Simulation summary

Formula & Symmetry & System & Theory & Remark & Result \\
\hline
ScZrS & P4/nmm, no. 129 & (100) slab, 9.0 Å film & r2SCAN+SOC & - & density of electronic states g(E) within roughly 0.2 eV on either side of the Fermi level 0.863 states/eV per atom \\
WMn2Ga & P4/mmm, no. 123 & (110) slab, 8.4 Å film & DFT (PBEsol) & - & magnetic moment per atom 0.60 μ_B/atom \\
YPt2Si & Pnma, no. 62 & (100) slab, 10.9 Å film & BLYP & - & density of electronic states g(E) within roughly 0.2 eV on either side of the Fermi level 0.594 states/eV per atom \\
MgLaCu2Ga2 & P-3m1 & (10-10) surface, 11.0 Å film & HSE06 hybrid DFT & - & density of electronic states g(E) within roughly 0.2 eV on either side of the Fermi level 0.478 states/eV per atom \\
LaZrNbN3 & P2_1/m, no. 11 & (010) slab, 9.9 Å film & HSE06 hybrid DFT & - & calculated band-gap energy 0.00 eV \\
CsPbAs & R3m, no. 160 & (010) slab, 10.9 Å film & r2SCAN+rVV10 & - & γ_surf 0.43 J m⁻² \\
La2PtAuGe4 & P-1, no. 2 & - & HSE06 hybrid DFT & doubtful: it includes the strain energy of another functional's geometry & heat of formation -0.89 eV/atom \\
Ti6CuTe2 & P-62m & (10-10) surface, 18.3 Å film & r2SCAN meta-GGA & - & density of electronic states g(E) within roughly 0.2 eV on either side of the Fermi level 1.110 states/eV per atom \\
Pd2NiAu3Sn6 & C2/m, no. 12 & - & DFT (PBEsol) & - & density of electronic states g(E) within roughly 0.4 eV on either side of the Fermi level 0.400 states/eV per atom; arithmetic mean of the Voigt and Reuss shear moduli 31.25 GPa; aggregate Young's modulus Y (VRH) 85.48 GPa; Poisson's ratio (Voigt–Reuss–Hill average) 0.368; longitudinal sound velocity vl (polycrystalline) 3.734 km s⁻¹; vt (polycrystal) 1.708 km s⁻¹ \\
ordered SnS1.5Se0.5 & - & substitutional I impurity at the Se site (ISe) in a sheet, 1 in 6 & HSE06 hybrid DFT & - & vacuum work function 5.25 eV \\
NaCeSe2 & R-3m, no. 166 & (11-20) slab, 12.7 Å film & LDA+U & - & highest spin magnetic moment among all atomic sites 0.999 μB \\
Mg2Sn3ZnO6 & Pm, no. 6 & neutral missing Mg atom (VMg) (site 2 of 2), 24-atom cell, from the pure elements & PET-OMat-S+D3(BJ) (machine-learned potential) & - & energy of formation 5.26 eV \\
Nb2V2C3 & C2/m, no. 12 & (110) slab, 8.7 Å film & HSE06 hybrid DFT & - & vacuum work function 3.03 eV \\
FrK2CrO4 & I-42m, no. 121 & (100) slab, 6.4 Å film & HSE06 hybrid DFT & - & magnetic moment per atom 0.12 μ_B/atom \\
WRh3 & P63/mmc & Fe substituting for Rh, 1 in 18 & r2SCAN meta-GGA & - & energy of substitution 0.54 eV \\
CaRu2C2 & I4/mmm, no. 139 & - & mBEEF & - & density of electronic states g(E) within roughly 0.4 eV on either side of the Fermi level 0.375 states/eV per atom \\
Ba5Mg & C2/m, no. 12 & (100) slab, 20.5 Å film & r2SCAN+D3(BJ) & - & calculated band-gap energy 0.00 eV \\
RuIrCo2Zn12 & Fmm2, no. 42 & - & MACE-MPA-0 (machine-learned potential) & - & heat of formation -0.09 eV/atom \\
Ba6Au2Al & Fmmm, no. 69 & (100) slab, 8.5 Å film & r2SCAN+SOC & doubtful: it includes the strain energy of another functional's geometry & γ_surf 0.41 J m⁻² \\
Zr2PbO2 & I4/mmm, no. 139 & - & MS0 & - & density of electronic states g(E) within roughly 0.4 eV on either side of the Fermi level 0.424 states/eV per atom \\
WSnS3Se & Imm2, no. 44 & (110) slab, 5.1 Å film & DFT-LDA & doubtful & density of electronic states g(E) within roughly 0.2 eV on either side of the Fermi level 0.391 states/eV per atom \\
Zr6GaBi & Pm-3, no. 200 & substitutional Y impurity at the Zr site (YZr), 1 in 24 & DFT (PBEsol) & - & energy of substitution 0.28 eV \\
Ba2La2CoTe2O12 & R-3, no. 148 & - & r2SCAN+rVV10 & doubtful & harmonic mean of the directional hole effective masses 7.176 m0 \\
CaTeMoO6 & P-421m & - & r2SCAN+rVV10 & - & mean atomic volume 14.1 A^3/atom \\
Ru2Ni3CuAl6 & P4mm, no. 99 & neutral missing Ru atom (VRu) (site 2 of 2), 48-atom cell, from the pure elements & r2SCAN+SOC & doubtful: it includes the strain energy of another functional's geometry & energy of formation 1.53 eV \\
Cs4CuAgAs2 & C2/m, no. 12 & - & PET-MAD-S 1.6 (machine-learned potential) & - & bulk modulus 17 GPa \\
WRh2Cu & I4/mmm, no. 139 & (100) slab, 3.9 Å film & r2SCAN meta-GGA & - & average nearest-neighbor distance 2.536 Å; vertical distance between the film's topmost and bottommost nuclei 2.410 Å; smallest interatomic separation 2.515 Å \\
ScNi2Pt3 & Cmmm & - & r2SCAN meta-GGA & - & mean atomic volume 15.4 A^3/atom \\
rock-salt AgF & Fm-3m & (001) surface, 12.2 Å film & PET-MAD-S 1.6 (machine-learned potential) & - & γ_surf 0.38 J m⁻² \\
Mg2C & Fm-3m, no. 225 & - & r2SCAN+D3(BJ) & - & mean atomic volume 13.1 A^3/atom \\
Cu6Zn6In & C2/m & neutral Cu-on-Zn antisite (site 3 of 3), 26-atom cell, from the pure elements & MACE-MPA-0 (machine-learned potential) & - & energy of formation 0.22 eV \\
MgAg3Zn3 & - & (0001)-oriented film, about 9 Å thick (on the ordered crystal's own axes), with Cu for the outermost Ag & HSE06 hybrid DFT & - & vacuum work function 4.31 eV \\